Q: What does r2SCAN ΔSCF on r2SCAN+rVV10 geometries give for a Sb atom (in C4H11N2Sb; bonded to 2 N, and to O of the surface) of the adsorbed product of the step O-Sb(NMe2)2* + H → O-Sb(NMe2)(NMeCH2)* + H2 (earlier: Sb(NMe2)3 binds at O-H and loses NMe2 as HNMe2) on α-cristobalite SiO2(101) with 4.9 Q³ silanols/nm² (adsorption density 0.61 nm⁻²) (remark: not checked against measurements; the product may have lower forms)?
A: The initial-state part of the Sb 3d5/2 shift (relative to Sb bonded to 3 N in gaseous Sb(NMe2)3) is 1.57 eV.